DFT results

Ni₃Sn₂Sb₂ in Cm, No. 8 by r²SCAN+rVV10 => formation energy -0.19 eV/atom
In4AlP5 in I-4m2 by LDA => formation energy -0.28 eV/atom